First-principles data

With DFT (r2SCAN), we obtain for the (0001) surface of ScAl2Ge2 (P-3m1) a vacuum work function of 4.1 eV.